DFT results

At the PBEsol + Landauer transport level, N at the Σ5 (310)[001] symmetric tilt grain boundary in fcc Ir (interstitial, 1.07 solute atoms per nm²) (remark: the same calculation in r2SCAN missed its lab check on pure metals' clean boundaries; may not be converged) shows an added area-specific resistance vs. the undoped boundary of -0.008 fΩ m², an AR of 0.776 fΩ m², an electron reflection coefficient R (mean) of 61.5 % and an areal Landauer conductance of 0.7924 ×10¹⁵ S/m².
According to r²SCAN + Landauer transport, the F interstitial at the (101)[010] symmetric tilt GB of θ-CuAl2 (4.34 solute atoms per nm²) (remark: this method missed its lab check on pure metals' clean boundaries; a lower structure of the clean boundary exists; the solute changed the boundary's structure; may not be converged) has an added area-specific resistance vs. the undoped boundary of 0.446 fΩ m², an AR of 1.11 fΩ m², an electron reflection coefficient R (mean) of 52.1 % and an areal Landauer conductance of 0.4678 ×10¹⁵ S/m².
According to PBEsol + Landauer transport, Co at the (10-12)[1-210] symmetric tilt grain boundary in hcp Ru (substituting for Ru, 1.46 solute atoms per nm²) (remark: the same calculation in r2SCAN missed its lab check on pure metals' clean boundaries; what a magnetic solute adds depends strongly on the functional; the functionals differ on the solute's moment; may not be converged; its magnetic state is unsure) has an added area-specific resistance vs. the undoped boundary of -0.017 fΩ m², an AR of 0.527 fΩ m², an electron reflection coefficient R (mean) of 47.8 % and an areal Landauer conductance of 0.9055 ×10¹⁵ S/m².
At the LAK + Landauer transport level, Ta substituting for Si at the (011) twin boundary in C54 TiSi2 (0.88 solute atoms per nm², with a the shortest axis and c the longest) (remark: the same calculation in r2SCAN missed its lab check on pure metals' clean boundaries; may not be converged) shows an added area-specific resistance vs. the undoped boundary of 0.265 fΩ m², an AR of 1.08 fΩ m², an electron reflection coefficient R (mean) of 39.9 % and an areal Landauer conductance of 0.3697 ×10¹⁵ S/m².
According to LAK + Landauer transport, O at the Σ3 (111)[1-10] symmetric tilt grain boundary (coherent twin) in fcc Al (interstitial, 2.89 solute atoms per nm²) (remark: the same calculation in r2SCAN missed its lab check on pure metals' clean boundaries; the solute hardly binds there; the solute's site lies off the boundary plane; may not be converged) has an added area-specific resistance vs. the undoped boundary of 0.16 fΩ m², an AR of 0.294 fΩ m², an electron reflection coefficient R (mean) of 28.8 % and an areal Landauer conductance of 0.9780 ×10¹⁵ S/m².
At the r²SCAN + Landauer transport level, S substituting for Al at the Σ7 (321)[-111] symmetric tilt grain boundary in CsCl-type RuAl (1.0 solute atoms per nm²) (remark: this method missed its lab check on pure metals' clean boundaries; may not be converged) shows an added area-specific resistance vs. the undoped boundary of -0.090 fΩ m², an AR of 1.03 fΩ m², an electron reflection coefficient R (mean) of 58.4 % and an areal Landauer conductance of 0.5682 ×10¹⁵ S/m².
At the PBEsol + Landauer transport level, interstitial O at the (112)[1-10] symmetric tilt grain boundary in C11b MoSi2 (2.44 solute atoms per nm²) (remark: the same calculation in r2SCAN missed its lab check on pure metals' clean boundaries; may not be converged; sensitive to the cell, as the crystal has few channels) shows an added area-specific resistance vs. the undoped boundary of 2.8 fΩ m², an AR of 16.5 fΩ m², an electron reflection coefficient R (mean) of 70.5 % and an areal Landauer conductance of 0.04264 ×10¹⁵ S/m².
According to PBEsol + Landauer transport, the Σ3 (112) symmetric tilt grain boundary about the [1-10] axis in CsCl-type NiAl, with Si substituting for Ni (1.24 solute atoms per nm²) (remark: the same calculation in r2SCAN missed its lab check on pure metals' clean boundaries; may not be converged) has an added area-specific resistance vs. the undoped boundary of 0.071 fΩ m², an AR of 0.352 fΩ m², an electron reflection coefficient R (mean) of 27.0 % and an areal Landauer conductance of 0.7671 ×10¹⁵ S/m².
At the LAK + Landauer transport level, the N-decorated (001) Σ5 twist GB in BCC Mo (interstitial, 1.01 solute atoms per nm²) (remark: the same calculation in r2SCAN missed its lab check on pure metals' clean boundaries; may not be converged) shows an added area-specific resistance vs. the undoped boundary of 0.060 fΩ m², an AR of 1.24 fΩ m², an electron reflection coefficient R (mean) of 59.8 % and an areal Landauer conductance of 0.4806 ×10¹⁵ S/m².
At the LAK + Landauer transport level, S substituting for Al at the Σ11 (113)[1-10] symmetric tilt grain boundary in L12 Al3Sc (1.81 solute atoms per nm²) (remark: the same calculation in r2SCAN missed its lab check on pure metals' clean boundaries; may not be converged) shows an added area-specific resistance vs. the undoped boundary of 0.080 fΩ m², an AR of 1.85 fΩ m², an electron reflection coefficient R (mean) of 51.4 % and an areal Landauer conductance of 0.2774 ×10¹⁵ S/m².
At the r²SCAN + Landauer transport level, O at the Σ5(001) twist GB in fcc Cu (interstitial, 1.56 solute atoms per nm²) (remark: this method missed its lab check on pure metals' clean boundaries; may not be converged) shows an added area-specific resistance vs. the undoped boundary of 0.131 fΩ m², an AR of 0.289 fΩ m², an electron reflection coefficient R (mean) of 24.2 % and an areal Landauer conductance of 0.8387 ×10¹⁵ S/m².
According to r²SCAN + Landauer transport, S substituting for Ni at the (111) twin boundary in MnP-type NiSi (0.88 solute atoms per nm²) (remark: this method missed its lab check on pure metals' clean boundaries; may not be converged) has an added area-specific resistance vs. the undoped boundary of -0.030 fΩ m², an AR of 1.52 fΩ m², an electron reflection coefficient R (mean) of 48.2 % and an areal Landauer conductance of 0.3171 ×10¹⁵ S/m².
According to LAK + Landauer transport, F at the Σ5 (310)[001] symmetric tilt grain boundary of Rh (fcc) (interstitial, 1.09 solute atoms per nm²) (remark: the same calculation in r2SCAN missed its lab check on pure metals' clean boundaries; may not be converged) has an added area-specific resistance vs. the undoped boundary of -0.018 fΩ m², an AR of 0.484 fΩ m², an electron reflection coefficient R (mean) of 53.6 % and an areal Landauer conductance of 1.106 ×10¹⁵ S/m².
According to PBEsol + Landauer transport, P at the Σ3 (111)[1-10] symmetric tilt grain boundary in bcc W (interstitial, 1.44 solute atoms per nm²) (remark: the same calculation in r2SCAN missed its lab check on pure metals' clean boundaries; the functionals differ widely on the added resistance; may not be converged) has an added area-specific resistance vs. the undoped boundary of -0.080 fΩ m², an AR of 1.33 fΩ m², an electron reflection coefficient R (mean) of 55.2 % and an areal Landauer conductance of 0.4163 ×10¹⁵ S/m².
At the r²SCAN + Landauer transport level, Zn substituting for Co at the Σ11 (113)[1-10] symmetric tilt grain boundary in fluorite CoSi2 (2.13 solute atoms per nm²) (remark: this method missed its lab check on pure metals' clean boundaries; may not be converged) shows an added area-specific resistance vs. the undoped boundary of 0.56 fΩ m², an AR of 2.54 fΩ m², an electron reflection coefficient R (mean) of 67.1 % and an areal Landauer conductance of 0.2640 ×10¹⁵ S/m².